First-principles data

formula  space group  theory  gap slope with pressure [meV/GPa]  computed gap slope with log volume [eV]  computed least direct gap slope with log volume [eV]  hydrostatic bulk modulus [GPa]
Ca1 Co1 La1 O4  I4mm, tetragonal  r²SCAN+U  -1.7  0.29  -2.77  171